First-principles data

compound	system	method	remark	bond strength (BDE, 0 K) [eV]
gas-phase dissociation BMe2(dmp) → BMe2 + dmp	dmp: 3-dimethylaminopropyl	ωB97M-V//ωB97X-D3(BJ)	not checked against measurements	4.98
gas-phase dissociation Ge(hmds)(OH) → Ge(hmds) + OH	hmds: bis(trimethylsilyl)amido	r2SCAN-D4//ωB97X-D3(BJ)	not checked against measurements	4.28
gas-phase dissociation Te(NH2)(NHtBu) → Te(NHtBu) + NH2	-	CCSD(T)//ωB97X-D3(BJ)	not checked against measurements	2.27
the gas-phase dissociation Nb(O)HEt2 → Nb(O)HEt + C2H5	-	B2GP-PLYP-D3(BJ)//ωB97X-D3(BJ)	not checked against measurements	2.86
reaction SbH2(NiPr2)(g) → SbH2(g) + NiPr2(g)	-	CCSD(T)//ωB97X-D3(BJ)	not checked against measurements	1.99
gas-phase dissociation Pt(MeCp)Me2(NH2) → PtMe2(NH2) + MeCp	-	ωB97M-V//ωB97X-D3(BJ)	not checked against measurements	2.58
the gas-phase dissociation SiH3(NsBu2) → SiH3 + NsBu2	-	CCSD(T)//ωB97X-D3(BJ)	not checked against measurements	3.71
gas-phase dissociation MgCp2(NH3) → MgCp(NH3) + Cp	-	ωB97M-V//ωB97X-D3(BJ)	not checked against measurements	3.51
gas-phase dissociation AlCl2(iPr-amd) → AlCl2 + iPr-amd	iPr-amd: N,N'-diisopropylacetamidinato	r2SCAN-D4//ωB97X-D3(BJ)	not checked against measurements	5.18
the gas-phase dissociation MnCp(CO)(PH3) → MnCp(CO) + PH3	-	ωB97M-V//ωB97X-D3(BJ)	not checked against measurements; a ground state's spin is unsure	0.58
gas-phase reaction LaCl3(C5H5N) → LaCl2(C5H5N) + Cl	py: pyridine	PBE0-D3(BJ)//ωB97X-D3(BJ)	not checked against measurements	5.00
gas-phase TiCl3(hfac) → TiCl3 + hfac	hfac: hexafluoroacetylacetonato	B2GP-PLYP-D3(BJ)//ωB97X-D3(BJ)	not checked against measurements	4.13
gas-phase dissociation MoCp(OH)2 → MoCp(OH) + OH	-	CCSD(T)//ωB97X-D3(BJ)	not checked against measurements; a ground state's spin is unsure	3.74
Nb(iPr)F4(g) → NbF4(g) + iPr(g)	-	PBE0-D3(BJ)//ωB97X-D3(BJ)	not checked against measurements	2.02
gas-phase dissociation BMe2(tBu) → BMe(tBu) + CH3	-	B2GP-PLYP-D3(BJ)//ωB97X-D3(BJ)	not checked against measurements	4.31
gas-phase dissociation Co(C2Me2)(CO)2(NO) → Co(CO)2(NO) + MeC≡CMe	C2Me2: 2-butyne	PBE0-D3(BJ)//ωB97X-D3(BJ)	not checked against measurements	0.94
the gas-phase dissociation AsMe2(NiPr2) → AsMe2 + NiPr2	-	ωB97M-V//ωB97X-D3(BJ)	not checked against measurements	2.36
the gas-phase dissociation GaBr3(OMe2) → GaBr3 + Me2O	-	CCSD(T)//ωB97X-D3(BJ)	not checked against measurements	1.04
gas-phase dissociation SbMe2(OSiMe3) → SbMe2 + OSiMe3	-	CCSD(T)//ωB97X-D3(BJ)	not checked against measurements	3.84
the gas-phase dissociation InCl2(hmds) → InCl(hmds) + Cl	hmds: bis(trimethylsilyl)amido	ωB97M-V//ωB97X-D3(BJ)	not checked against measurements	3.91
gas-phase dissociation Co(CO)2(NO)(SMe2) → Co(CO)2(SMe2) + NO	-	r2SCAN-D4//ωB97X-D3(BJ)	not checked against measurements	2.52
gas-phase dissociation AsMe2(SiMe3) → AsMe2 + SiMe3	-	B2GP-PLYP-D3(BJ)//ωB97X-D3(BJ)	not checked against measurements	2.83
reaction AlCl2(OCH2CF3)(g) → AlCl(OCH2CF3)(g) + Cl(g)	-	CCSD(T)//ωB97X-D3(BJ)	not checked against measurements	5.11
gas-phase dissociation Ti(NHtBu)(OMe)3 → Ti(NHtBu)(OMe)2 + OCH3	-	r2SCAN-D4//ωB97X-D3(BJ)	not checked against measurements	4.11